| crystal | symmetry | functional | remark | ΔE_mix vs. Cmmm FePt2Ni and Cmmm FePt2Mn [meV atom⁻¹] | Voigt-Reuss-Hill Poisson ratio ν_VRH | speed of sound (longitudinal, polycrystalline) [km s⁻¹] | transverse sound velocity vt of the polycrystalline aggregate [km s⁻¹] | θD^el [K] |
|---|---|---|---|---|---|---|---|---|
| Fe3Pt6MnNi2 | C2/m | r2SCAN | not the ground state | -20.14 | 0.313 | 4.706 | 2.454 | 340.6 |